Computed values

Compound  Symmetry  Case  Theory  Remark  Result
amorphous phase of Na2Si2O5  -  one He atom, at one cell's bottleneck, in a ring of 4 Na, 1 Si and 5 O atoms, centred 1.21 Å from the nearest atom of the undisturbed glass, closest contact He to Na 1.92 Å, at the transition state  r²SCAN+rVV10  a learned potential made the glass; bonds of the glass change  Bader charge on He -0.02 e; largest shift in position of a host atom 0.78 angstrom; deformation energy of the glass 0.26 eV
one helium atom introduced into the amorphous Ta2N structure  -  in one cell, at the most stable site, with nearby atoms Ta 1.98, N 2.37, Ta 2.50 Å away  r2SCAN meta-GGA  a most stable site has a host atom moved to another place, and a lower one may have been missed; a learned potential made the glass  Bader charge on He -0.08 e; partial atomic volume Ω_He (rough estimate) 8.4 Å^3; maximum host-atom displacement (N atom) 2.46 angstrom
one helium atom introduced into the amorphous W2N structure  -  in one cell, at the most stable site, with nearby atoms N 2.14, N 2.26, N 2.38, N 2.45, W 2.57, W 2.82, W 2.85, W 2.86, W 2.95, W 3.23, W 3.23, W 3.27 Å away  r2SCAN meta-GGA  a learned potential made the glass  Bader charge on He -0.06 e; partial atomic volume Ω_He (rough estimate) 2.7 Å^3; maximum host-atom displacement (N atom) 0.19 angstrom
NiAl  Pm-3m  interstitial He (He_i) diffusion, highest-energy TS for 3D migration, He coordination: 2 Ni + 3 Al  r2SCAN meta-GGA  -  Bader charge on He -0.20 e; He Bader volume 4.1 Å^3